crystal; case; theory; remark; log10 of the reaction frequency per molecule (s⁻¹) in 100 Pa of co-reactant at 200 °C; log10 of the reaction frequency per molecule (s⁻¹) in 100 Pa of co-reactant at 300 °C; log10 of the reaction frequency per molecule (s⁻¹) in 100 Pa of co-reactant at 400 °C
gas-phase reaction Ru(Me-amd)3 + H2O → Ru(OH)(Me-amd)2 + HMe-amd; Me-amd: N,N'-dimethylacetamidinato; transition-state theory on r²SCAN-D4//PBE0-D3(BJ); "not checked against measurements; the saddle lies below the separated products; the barrier from the reactants' complex may be much higher"; -0.1; 1.2; 1.5